Simulation summary

According to PET-MAD-S 1.6 (machine-learned potential), trigonal TiPtSe2Te2 (No. 156) (1:1 superlattice) has an enthalpy of formation of -0.74 eV per atom. According to PET-OMat-S (machine-learned potential), tetragonal Ru4Zn2SnGe (No. 123) (1:1 superlattice) has an enthalpy of formation of -0.01 eV per atom. At the LDA level, Al4P3N (Amm2) shows an enthalpy of formation of -0.67 eV per atom. At the WC level, ZrNbC2 (P4/mmm) (remark: doubtful: it includes the strain energy of another functional's geometry) shows an enthalpy of formation of -0.82 eV per atom. According to PBE+D3(BJ), AuAgSn2 (Pmma) (remark: doubtful: it includes the strain energy of another functional's geometry) has an enthalpy of formation of -0.05 eV per atom. According to PET-OMat-S (machine-learned potential), orthorhombic In2AlAs2Sb (No. 44) has an enthalpy of formation of -0.22 eV per atom. At the r²SCAN level, SnGeSe2 (Cmc21) (remark: doubtful: it includes the strain energy of another functional's geometry) shows an enthalpy of formation of -0.26 eV per atom. At the PET-OMat-S (machine-learned potential) level, rhombohedral InBNAs (No. 160) shows an enthalpy of formation of -0.10 eV per atom. According to PBE, orthorhombic PdPtCd4Zn2 (No. 25) (2:2 superlattice) has an enthalpy of formation of -0.20 eV per atom. At the PET-OMat-S (machine-learned potential) level, monoclinic PdPtNi2Ge4 (No. 6) (1:1 superlattice) shows an enthalpy of formation of -0.37 eV per atom. At the PW91 level, tetragonal TiSnSe4 (No. 82) (1:1 superlattice) shows an enthalpy of formation of -0.59 eV per atom. At the PBE level, cubic perovskite BaPbO3 shows an enthalpy of formation of -1.66 eV per atom. At the MACE-MPA-0+D3(BJ) (machine-learned potential) level, trigonal HfZrSO (No. 156) (1:1 superlattice) shows an enthalpy of formation of -1.90 eV per atom. At the PET-OMat-S (machine-learned potential) level, tetragonal AgCuIn2S4 (No. 82) shows an enthalpy of formation of -0.47 eV per atom. At the r²SCAN level, tetragonal Fe2Co2NiPt (No. 99) (1:1 superlattice) (remark: doubtful: it includes the strain energy of another functional's geometry) shows an enthalpy of formation of -0.04 eV per atom. At the PET-OMat-S (machine-learned potential) level, tetragonal AlInMnNi (No. 99) (3:3 superlattice) shows an enthalpy of formation of -0.19 eV per atom. At the r²SCAN level, orthorhombic La2Pt2SiGe (No. 25) (2:2 superlattice) shows an enthalpy of formation of -1.25 eV per atom. At the PBEsol level, tetragonal Y3Si2F (No. 115) shows an enthalpy of formation of -1.15 eV per atom. At the WC level, orthorhombic MoWGe2Si2 (No. 35) (2:2 superlattice) (remark: doubtful: it includes the strain energy of another functional's geometry) shows an enthalpy of formation of -0.28 eV per atom. According to PBE+D3(BJ), tetragonal AlAsS2Se2 (No. 81) has an enthalpy of formation of -0.38 eV per atom. According to r²SCAN+rVV10, trigonal V2SSeTe2 (No. 156) (remark: doubtful: it includes the strain energy of another functional's geometry) has an enthalpy of formation of -0.66 eV per atom. According to PBEsol, tetragonal FeCoNi (No. 107) has an enthalpy of formation of 0.01 eV per atom. At the SCAN level, orthorhombic SnPbSi4Ge6 (No. 25) (2:2 superlattice) (remark: doubtful: it includes the strain energy of another functional's geometry) shows an enthalpy of formation of 0.10 eV per atom. At the rVV10 level, MnP-type PdGe (No. 62) (remark: doubtful: it includes the strain energy of another functional's geometry) shows an enthalpy of formation of -0.38 eV per atom. At the PBEsol level, BaAl2Ga2 (Fmmm) (3 + 3 superlattice) shows an enthalpy of formation of -0.36 eV per atom. Measurements on ZnSnAs2 (I-42d) find a formation enthalpy of -58.6 kJ/mol. According to r²SCAN, chalcopyrite ZnSnAs2 has an enthalpy of formation of -0.27 eV per atom. According to AM05, Ti2MoWCN (Imm2) (1 + 1 superlattice) (remark: doubtful: it includes the strain energy of another functional's geometry) has an enthalpy of formation of -0.64 eV per atom. At the PBE+D3 level, orthorhombic Ca2Mg2As2IBr (No. 25) (1:1 superlattice) shows an enthalpy of formation of -1.05 eV per atom. According to r²SCAN+SOC, monoclinic TiNbMo2 (No. 12) (remark: doubtful: it includes the strain energy of another functional's geometry) has an enthalpy of formation of -0.07 eV per atom. According to PET-OMAD-S (machine-learned potential), trigonal YAl2N3 (No. 164) has an enthalpy of formation of -1.33 eV per atom. At the PET-MAD-S 1.6 (machine-learned potential) level, GaAlSbAs (Cm) (4 + 4 superlattice) shows an enthalpy of formation of -0.36 eV per atom. According to PET-OMat-S (machine-learned potential), rhombohedral Pb3CdSe2S2 (No. 166) (4:4 superlattice) has an enthalpy of formation of -0.53 eV per atom.